DFT results

PBEsol gives PdTe$_{5}$ (P2/m, #10) (+3.6% shear, axes [100] and [010]) a DOS within ~0.2 eV of E$_{F}$ of 0.429 states/eV per atom, a strain-induced change in total energy of 4.257 meV per atom and a stress in shear of 1.296 GPa.
r²SCAN predicts that WAg$_{2}$Ni (P4/mmm, #123) has a DOS within ~0.2 eV of E$_{F}$ of 1.099 states/eV per atom and an average Fermi velocity of 3.041 10⁵ m/s.
r²SCAN gives YNiCuZn (R3m, #160) a DOS within ~0.2 eV of E$_{F}$ of 0.543 states/eV per atom and an average Fermi velocity of 5.488 10⁵ m/s.
r²SCAN predicts that Hf$_{2}$NiAg (Fm$\bar{3}$m, #225) has a DOS within ~0.2 eV of E$_{F}$ of 1.107 states/eV per atom and an average Fermi velocity of 3.472 10⁵ m/s.